compound & symmetry & system & functional & remark & result \\
\hline
Ge1 O8 Si1 Sn2 & I-4 & +1.6% equibiaxial strain in (110) & revTPSS & doubtful & hole mass (harmonic mean over directions) 0.947 m_e \\
rock-salt LiCl & - & -1% equibiaxial strain in (001) & DFT (PBEsol) & doubtful & hole mass (harmonic mean over directions) 1.077 m_e \\
Al1 Lu1 O3 & C2/m & - & DFT (PBE) & doubtful & hole mass (harmonic mean over directions) 1.201 m_e \\
defect chalcopyrite CdGa2Se4 & I-4 & (001) biaxial strain, ε_∥ = +4.5%, ε_⊥ = 0 & DFT (LDA) & doubtful & hole mass (harmonic mean over directions) 0.311 m_e \\
Pb4 S1 Se1 Te2 & Pmm2 & (001) biaxial strain, ε_∥ = +1.6%, ε_⊥ = 0 & optB86b-vdW & - & hole mass (harmonic mean over directions) 0.140 m_e \\
Cu1 H2 Na1 Se2 & Pccm & - & DFT (PBE) & doubtful & hole mass (harmonic mean over directions) 0.968 m_e \\
Al3 As4 B1 & R3m & - & DFT (LDA) & - & hole mass (harmonic mean over directions) 0.192 m_e \\
Bi4 Se1 Te5 & - & nanosheet, uniaxial Δa/a_0 = -1%, with a the shortest lattice vector & DFT (PBE) & doubtful & hole mass (harmonic mean over directions) 0.495 m_e \\
Br1 F6 Li1 & R-3 & - & DFT (PBEsol) & doubtful & hole mass (harmonic mean over directions) 6.438 m_e \\
Mo4 S1 Se7 & P3m1 & -1.6% equibiaxial strain in (0001) & GFN1-xTB (tight binding) & doubtful: it relaxed to a cell whose proportions differ from the given one's by over 8% & hole mass (harmonic mean over directions) 1.638 m_e; energy relative to the unstrained cell 5.111 meV/atom; mean in-plane stress, positive in tension -2.644 GPa \\
Ge1 Hf1 O8 Si2 & P3m1 & under 3 GPa & DFT (r2SCAN) & - & hole mass (harmonic mean over directions) 1.726 m_e \\
Se1 Sr3 Te2 & P-6m2 & - & PBEsol+D3(BJ) & - & hole mass (harmonic mean over directions) 0.517 m_e \\